First-principles data

We ran DD-PBE0 on HSE06 geometries on tungsten at the titanium position in tetragonal SrTiO3 (charge +1, spin 1/2, about C1 symmetry, nucleus: O with 1 Ti at 1.95 Å, 1 W at 1.97 Å and 2 Sr at 2.74 to 2.76 Å, 1.97 Å from the atom with the most spin) (remark: some of the distortion may be the host's own) and found that its ¹⁷O hyperfine coupling (Axx + Ayy + Azz)/3 is 4.04 MHz, its uniaxial hyperfine constant b of the oxygen-17 nucleus (A∥ = a + 2b) is -0.89 MHz, its eQV_zz/h at the ¹⁷O nucleus is -1.52 MHz and its local spin population from Voronoi analysis is 0.020 electrons. When the Ni cluster of 2 atoms on β-Si3N4(10-10) carrying 4.5 NH2/nm² and 4.5 NH/nm² (lowest form found, unreacted with the surface) is calculated with rev-vdW-DF2 (remark: the same calculation in r2SCAN+rVV10 missed its lab check; may include a change of the surface itself; an atom lies within the surface; a lower flat form between the capping groups may have been missed; rests on an intact structure that is metastable against reacting with the surface), the binding energy per atom relative to isolated adatoms (positive = bound) is 0.43 eV, the single-atom removal energy, referenced to an isolated adatom on the surface is 0.86 eV and the energy per metal atom referenced to the bulk phase of the metal is 2.46 eV. We ran transition-state theory on rev-vdW-DF2//r2SCAN+rVV10 on the reaction Ge2H6(g) → Ge2H5* + H* (dissociative adsorption) at the two atoms of one dimer (bare Ge and bare Ge) on unpassivated, adsorbate-free Si(001) surface, 2×1 (2.36 nm² cell) (remark: r2SCAN+rVV10 missed its lab check on barriers; a barrierless path may exist) and found that its log10 k (s⁻¹) for barrier crossing from the adsorbed state, 400 °C is 7.0 and its log10 k (s⁻¹) for barrier crossing from the adsorbed state, 600 °C is 8.1. We ran r2SCAN+rVV10 on W(NtBu)2(NMe2)2 adsorbed on a free monolayer of WSe2 (coverage 0.66 per nm², intact) and found that its Bader charge on the adsorbate (net, positive for electron loss) is -0.02 e and its vacuum energy level shift on adsorption is -0.19 eV. When TaF5(ads) → TaF4(ads) + F(ads) on Si-terminated TaSi2(10-12) at an F precoverage of 15.7 nm⁻² (1.53 nm² cell) is calculated with harmonic transition-state theory on r2SCAN+rVV10//rev-vdW-DF2 (remark: the same calculation in rev-vdW-DF2 missed its lab check on clean surfaces' barriers; the layer has a lower arrangement that the search missed; the surface itself rearranges; counts from the reactant's rearranged layer; the search may have missed a lower arrangement of the layer; may include a further rebuilding of the surface; any barrier to entering the layer is left out; may be too fast, as any rise to the separated fragments isn't counted), the log10 of the reactive sticking coefficient at 300 °C, neglecting site blocking by the layer is -1.7. We ran LAK on r2SCAN geometries on a Zn atom (bonded to 4 O; 3.30 Å from the defect) at an O vacancy holding two H (charge 0; as two H on metals; the missing O was bonded to 3 In and 1 Ga; nearest metals Ga at 1.9 Å, In at 2.3 Å, In at 2.4 Å, In at 2.8 Å and Zn at 3.3 Å) in low-density amorphous InGaZnO4 (5.53 g/cm³) (remark: such values missed their lab check; a learned potential made the glass; includes a lasting rearrangement of the glass) and found that its C_Q (e²qQ/h) of ⁶⁷Zn is -21.1 MHz. When gaseous CHF=CH (name: 2-fluorovinyl radical) is calculated with G0W0@ωB97X-D3(BJ)//ωB97X-D3(BJ) (remark: not checked against measurements), the binding energy of the occupied level numbered 13 from the HOMO, degenerate sets counted once is 38.1 eV. We ran PBEsol on rescaled r2SCAN geometries on a free-standing wire, 1.22 nm across and running along [0001], of Cu2Al3 [P-3m1, #164] (40 atoms per repeat, as Al24Cu16) (remark: not checked against measurements) and found that its excess energy with respect to bulk at 0 K is 0.398 eV atom⁻¹ and its surface excess energy based on nominal area at 0 K is 1.34 J m⁻².